{"formula": "Ca4AlGa3O10", "sg": "C2", "xc": "GGA-PBEsol", "mixing energy relative to Ca2Ga2O5 and Ca2Al2O5 in the Ima2 structure [meV atom⁻¹]": -6.560}